DFT results

formula  symmetry  case  method  remark  result
W  Pm-3n  interstitial B, most stable site, B next to 7 W, B taken from B2H6 with release of H2  RPBE on rescaled r2SCAN geometries  the same calculation in r2SCAN missed its lab check on heats of solution  solution energy (without zero-point energy) 1.88 eV; solution energy (with zero-point energy from r2SCAN) 1.57 eV
Nb4N3  I4/mmm  interstitial Na  PBEsol on r2SCAN geometries  not checked against measurements  solution energy (against bulk Na) 7.49 eV
NiSi  Pnma  Bi on Si's site  RPBE on r2SCAN geometries  not checked against measurements  solution energy (against bulk Bi and bulk Si) 2.77 eV
NbN  P-6m2  La_{Nb} defect, rich limits set by the pure elements or spontaneous vacancies, ignoring other compounds  DFT (r2SCAN)  not checked against measurements  solution energy (Nb-rich, La from bulk La) 4.10 eV; solution energy (N-rich, La from bulk La) 1.44 eV